We ran HISS on GaIn4Te5 (1 0 0) in Immm (8.6 Å thick film) and found that its calculated band gap is 0.00 eV.